crystal	space group	theory	remark	result
hexagonal AlB3N4	P-6m2	vdW-DF	doubtful: it includes the strain energy of another functional's geometry	E_f -0.83 eV atom⁻¹
monoclinic ordered PbSe0.6Te0.4	C2/m	PBEsol	-	calculated E_g 0.35 eV